Within BEEF-vdW on rescaled rev-vdW-DF2 geometries, H out-diffusion at the Si-terminated tetragonal WSi2(112) surface (areal density 1.2 H atoms/nm², from the strongest binding site no more than 2.15 Å below the surface to the strongest one on it) (remark: not checked against measurements) is found to have an overall barrier (without zero-point energy) of 0.55 eV.
the gas-phase EI fragmentation pathway PH(OH) + e⁻ → [PH]⁺ + OH + 2e⁻ was studied in B2GP-PLYP-D3(BJ)//ωB97X-D3(BJ) (remark: not checked against measurements), where its thermochemical threshold energy at 0 K equals 13.80 eV.